Simulation summary

Q: What does DFT-PBEsol give for the Cl₃RbSn (010) surface (space group Amm2, No. 38) (11.4 Å film) (remark: doubtful: the cells may differ in a second way, such as a distortion that only some of them made, so their differences needn't come from the stated change)?
A: The VBM depth below vacuum is 5.53 eV.

Task: estimate the DFT-HSE06 result for the (110) surface of AcOH (space group F-43m) (8.3 Å film).
Answer: VBM depth below vacuum 4.84 eV

Task: estimate the HISS+SOC result for the SeTe₂Zn₃ (010) surface (space group Cc, No. 9) (6.3 Å film).
Answer: VBM depth below vacuum 5.93 eV

Task: estimate the DFT-PBEsol result for the (001) surface of Rb2Te5 (space group C2/m) (15.3 Å film).
Answer: VBM depth below vacuum 3.36 eV

Q: What does DFT-HSE06 give for a 2D form of TeZr (remark: doubtful)?
A: The VBM depth below vacuum is 3.88 eV.

Task: estimate the DFT-r2SCAN result for the Cl₃TlZn (001) surface (space group C2/m, No. 12) (19.4 Å film).
Answer: VBM depth below vacuum 7.32 eV

Task: estimate the DFT-HSE06 result for the (010) surface of Pb5S2SeTe2 (space group Imm2) (6.2 Å film).
Answer: VBM depth below vacuum 4.70 eV

Q: What does WC give for the PbTe₂ (001) surface (space group Pa-3, No. 205) (15.3 Å film)?
A: The VBM depth below vacuum is 4.17 eV.